Within r²SCAN, CuIr$_4$V$_4$Zn$_3$ [I4mm, tetragonal] is found to have a density of 12.67 g/cm³, a mean distance to the nearest neighbour of 2.527 Å, a lattice constant a of 4.203 Å, a lattice constant c of 18.28 Å and a mean distance from the Ir site to its 14 nearest neighbours of 2.773 Å.

Within r²SCAN, As$_2$BaIn$_4$ [R-3m, rhombohedral] is found to have a density of 6.336 g/cm³, a mean distance to the nearest neighbour of 2.935 Å, a lattice constant a of 5.260 Å, a lattice constant c of 24.49 Å and a mean distance from the In site to its first shell of neighbours of 3.198 Å.

Within r²SCAN, Nb$_7$Ta$_2$ [C2/m, monoclinic] is found to have a density of 10.36 g/cm³, a mean distance to the nearest neighbour of 2.830 Å, a β of the conventional cell of 111.3 °, a shortest distance from Nb to its first shell of neighbours of 2.817 Å and a longest distance from Nb to its first shell of neighbours of 3.356 Å.

FeMn [R-3m] was studied in r²SCAN (remark: not the ground state; doubtful), where its density equals 9.032 g/cm³, its mean distance to the nearest neighbour equals 2.430 Å, its lattice constant a equals 2.430 Å, its lattice constant c equals 11.94 Å and its shortest distance from Fe to another atom equals 2.430 Å.

F$_4$Fe [I-42m, tetragonal] was studied in r2SCAN+D3(BJ), where its density equals 3.411 g/cm³, its mean distance to the nearest neighbour equals 1.720 Å, its lattice constant c equals 5.557 Å and its mean distance from the F site to its first shell of neighbours equals 1.720 Å.

Within r2SCAN+D3(BJ), C$_{10}$H$_8$Br$_2$Cl$_2$Bi$_2$Pt [P-1, triclinic] is found to have a density of 4.335 g/cm³, a mean distance to the nearest neighbour of 1.410 Å, a lattice constant a of 4.229 Å, a lattice constant b of 8.921 Å, a lattice constant c of 10.18 Å and a mean distance from the Bi site to its 2 nearest neighbours of 2.195 Å.

O$_4$PY [P6$_2$22, hexagonal] was studied in HSE06, where its density equals 2.506 g/cm³, its mean distance to the nearest neighbour equals 1.625 Å, its lattice constant a equals 5.715 Å, its lattice constant c equals 12.92 Å and its mean distance from the Y site to its 4 nearest neighbours equals 2.110 Å. Experiment gives O4PY (xenotime (zircon type), I41/amd) a density of 4.307 g/cm³ (299 K, X-ray density, X-ray diffraction).

AsS$_2$ [Pa-3, cubic] was studied in rev-vdW-DF2, where its density equals 3.940 g/cm³, its mean distance to the nearest neighbour equals 2.534 Å, its lattice constant a equals 6.166 Å and its shortest distance from As to another atom equals 2.534 Å.